Calculated properties

r²SCAN predicts that ordered K0.5Na0.5GaH3 (P-31c) has a net moment of 0.00 μB per atom.

r²SCAN gives barium chromium niobium oxide (Ba2CrNbO6) (R-3m) a mass that the first step takes up as CO2 of 6.4 %.

HSE predicts that copper beryllium aluminum selenide (CuBe2AlSe4) (I-42m) has an energy of formation of -0.85 eV per atom.

r²SCAN gives Y2Co2Al intermetallic (Immm) a volume of 19.1 Å³ per atom.

GGA-PBE predicts that Mn4O3S (I222) has a largest atomic moment of 3.56 μB, a magnetisation of 0.00 T and a lead of parallel spins over the best other order of -426 meV per magnetic atom.

GGA-PBE gives sodium beryllium phosphide (NaBeP) (P4/nmm) an energy of formation of -0.46 eV per atom.

GGA-PBE gives Mg2SiS4 (I-42m) a net moment of 0.00 μB per atom.

PBE+U predicts that Cs3MnO2(SeO3) (P-1) has a volume of 25.1 Å³ per atom.

r²SCAN predicts that La6Mn4P4O7 (R-3m) has a volume of 18.2 Å³ per atom.

r²SCAN predicts that LiMnP (P4/nmm) has an energy of formation of -0.77 eV per atom.

r²SCAN+rVV10 predicts that potassium iron selenide (KFe2Se2) (C2/m) has a density of 4.91 g/cm³, an energy above competing phases of 61 meV/atom, a cohesive energy of 3.90 eV/atom and a states at Fermi level of 0.19 per eV per atom.

r²SCAN+U predicts that Ag2Ni2TiO5 (Pm) (remark: the magnetic order is undecided) has a largest atomic moment of 1.67 μB, a magnetisation of 0.20 T and a lead of parallel spins over the best other order of -14 meV per magnetic atom.